Simulation summary

T′-La-438 was studied in r2SCAN+U, where its formation energy per atom equals -2.72 eV atom⁻¹. Ga4Sc8C3N (R-3m, rhombohedral) (spin polarisation off) was studied in DFT (r2SCAN), where its crystallographic density Dx equals 4.28 g cm⁻³, its cohesive energy per atom equals 5.28 eV atom⁻¹ and its DOS at EF equals 0.231 per eV per atom. InHgCuTe3 (C2221, orthorhombic) was studied in HSE06+D3, where its theoretical band gap Eg equals 0.81 eV. HfSr2S4 (Pbam, orthorhombic) was studied in HSE06 with spin-orbit coupling, where its theoretical band gap Eg equals 2.43 eV. Within r2SCAN+D4, the GaNd3C3 (10-12) surface (P63/m, hexagonal) is found to have a surface energy per unit area of 1.19 J/m². AgFe (P4/mmm, tetragonal) was studied in DFT (r2SCAN), where its maximum local moment m_max equals 3.17 μB, its magnetisation μ0M equals 1.19 T, its abs((N_↑ − N_↓)/(N_↑ + N_↓)) at EF equals 52 % and its energy of the lowest non-ferromagnetic order relative to the ferromagnetic state equals 47 meV per magnetic atom. KCu2VSe4 (Ama2) was studied in r2SCAN+rVV10, where its formation energy per atom equals -0.80 eV atom⁻¹. Within DFT (r2SCAN), AuRu2Y3 (P4/mmm, tetragonal) is found to have a net spin moment of 0.00 μ_B/atom. The (114) surface of La2MoO6 (I41/acd) was studied in DFT (r2SCAN), where its surface energy per unit area equals 0.70 J/m². Within r2SCAN+rVV10, a neutral Se vacancy in Pt3Ge4IrSe4 (P1, triclinic) (Se-rich) is found to have a formation energy E_f of 1.87 eV. The (001) surface of Hf4PdAg (P4/mmm) was studied in DFT (r2SCAN), where its surface energy per unit area equals 1.48 J/m². the Dy3SbO3 (100) surface (C2/m, monoclinic) was studied in band alignment in G0W0 (on r2SCAN's bands) (remark: about 0.5 eV less on a face of like energy; 4f levels left out), where its CBO vs Si (G0W0, most stable face) equals 2.59 eV. Ti3FeRbO8 (Cm, monoclinic) was studied in r2SCAN+U, where its theoretical band gap Eg equals 2.73 eV. InBi3S6 (R3m, rhombohedral) was studied in DFT (r2SCAN), where its theoretical smallest valence-to-conduction band separation at the same k-point equals 1.38 eV. Ni5Y2Si3 (Ibam, orthorhombic) was studied in DFT (r2SCAN), where its crystallographic density Dx equals 6.31 g cm⁻³, its E_hull (compound itself excluded from the hull) equals 42 meV per atom, its cohesive energy per atom equals 5.26 eV atom⁻¹ and its DOS at EF equals 0.56 per eV per atom. Ba2SbH (P4/nmm) was studied in r2SCAN+rVV10, where its volume per atom equals 31.6 Å³ per atom. LaNdAl6 (P-6m2) was studied in DFT (r2SCAN), where its compression modulus equals 67 GPa. LaAu7Al5 (Imm2) was studied in DFT (r2SCAN), where its formation energy per atom equals -0.52 eV atom⁻¹. Within DFT (r2SCAN), TaTi5C3 (P-3m1, trigonal) is found to have a crystallographic density Dx of 6.29 g cm⁻³, an E_hull (compound itself excluded from the hull) of 37 meV per atom, a cohesive energy per atom of 6.74 eV atom⁻¹ and a DOS at EF of 0.48 per eV per atom. the Al4ZrC4 (0001) surface (P-3m1, trigonal) was studied in DFT (PBEsol), where its surface energy per unit area equals 1.22 J/m². CuNb2 (Fmmm, orthorhombic) was studied in DFT (r2SCAN), where its compression modulus equals 161 GPa. Within hybrid DFT (HSE06), Ag3SbO4 (P4122, tetragonal) is found to have a theoretical band gap Eg of 1.18 eV. the Al13Rh4 (010) surface (C2/m, monoclinic) was studied in RPBE, where its adsorption energy of NH calculated with the RPBE functional equals -0.70 eV, its adsorption energy of NH2 calculated with the RPBE functional equals -1.01 eV and its NH adsorption energy minus NH2 adsorption energy using the RPBE functional equals 0.31 eV. Within DFT (r2SCAN), Au2Sc5Sb (I4/mcm, tetragonal) is found to have a crystallographic density Dx of 7.03 g cm⁻³, an E_hull (compound itself excluded from the hull) of 30 meV per atom, a cohesive energy per atom of 4.49 eV atom⁻¹ and a DOS at EF of 0.89 per eV per atom.